With PW91, we obtain for SnWO5 (I4mm) a volume of 19 Å³/atom.
Calculations on InScSe₃ (R3̄c) with GGA-PBE yield a volume of 26 Å³/atom.
With MACE-MPA-0 (machine-learned potential), we obtain for SmAsO4 (I41/a) (-1.2% uniaxial strain along [100]) a volume of 13 Å³/atom.
With GGA-PBEsol, we obtain for Ga₆O (R3̄m) a volume of 20 Å³/atom.